Calculated properties

Formula; Space group; Case; Functional; Remark; Result
(2×1) Si(100) with one hydrogen atom chemisorbed on each atom of the surface dimers; -; etch step (*Si)2(*SiH)SiH + Br(g) → (*Si)2(*SiH)Si• + HBr(g) (Br• taking H), A_cell = 1.18 nm²; RPBE//r2SCAN+rVV10; "not checked against measurements; without the halogen atom's spin-orbit coupling"; reaction energy (from the separated reactants to the separated products) -0.52 eV
an O vacancy near the interface of Al2SiO5 on GaN(0001); -; 2.6 Å into the amorphous Al2SiO5 from interface 1, the Ga face, (0001), of GaN against Al2SiO5, at a site bonded to 2 Si; HISS; "one site in one model; shallow levels aren't counted; a nearby site is lower; a lower state of another sort isn't counted; includes a wider rearrangement of the stack; a lower structure may be missing"; "stable charge with the Fermi level at the VBM of GaN 2 e; stable charge with the Fermi level at the CBM of GaN 0.00 e"
diamond-cubic Ge; Fd-3m; Cr on Ge's site, at the measured lattice, charge 0, spin 1, about Td symmetry, nucleus: Cr with 4 Ge at 2.47 to 2.48 Å, part of the defect and with the most spin; PBEsol on HSE06 geometries; may be spin-contaminated; net spin on the atom (in its Voronoi cell) 2.936 electrons
a free-standing (110) film of 4 cation layers cut from α-PbO2-type (Pbcn) GeO2; -; indexed on a 4.3 × 5.3 × 4.8 Å cell, with 2 H2O taken up on each face per 33 Å² cell; r2SCAN on r2SCAN+rVV10 geometries; "not checked against measurements; sensitive to the arrangement of H"; magnitude of the difference between its faces' vacuum levels 0.00 eV
gaseous MoMe6; -; name: hexamethylmolybdenum; binary-encounter-Bethe (BEB) theory on G0W0 levels//ωB97X-D3(BJ); not checked against measurements; "peak total electron-impact ionization cross section 27.4 Å²; electron energy at the peak of the ionization cross section 68 eV"
H interstitial in an amorphous In-Hf mixed oxide (In:Hf = 5:1 by moles of metal); -; averaged over O sites coordinated by 3 In; DFT-r2SCAN; "a learned potential made the glass; not checked against measurements"; energy relative to the average O site (charge +1) -0.30 eV
HfZrO4 (HZO); Pc; (Sc_Hf + V_O) complex, O site, CN = 2 Hf + 2 Zr, ⟨d⟩ = 2.19 Å, M = 0 μB (q = -1) and 1 μB (q = -2); DD-r2SCAN; the pair isn't bound at some charges; "mass-weighted displacement ΔQ between the charge states (-1/-2) 2.02 amu^½ Å; largest displacement of an atom between the charge states (-1/-2) 0.12 Å"
amorphous Ga-Zn-O with Ga:Zn = 1:1; -; "O atom (bonded to 2 Ga and 1 Zn; 2.84 Å from the defect) at interstitial H (charge -1; as a hydroxyl; nearest metals Ga at 2.4 Å, Zn at 2.5 Å, Zn at 2.5 Å, Ga at 2.8 Å and Ga at 3.0 Å)"; DFT-r2SCAN; "such values missed their lab check; a learned potential made the glass; metals trap two of the electrons"; "quadrupole coupling C_Q of ¹⁷O 5.07 MHz; field-gradient asymmetry η 0.32"